DFT results

Formula, System, Method, Remark, Segregation energy from a substitutional site in bulk RuAl (negative if bound) [eV]
Ni→Ru substitution (Ni in place of Ru) at the Σ3 (111)[1-10] symmetric tilt GB in CsCl-structure RuAl, "solute replacing Ru at 2.6 Å from the GB plane, coverage of 1 atom per 0.62 nm²", r2SCAN, not checked against measurements, 0.20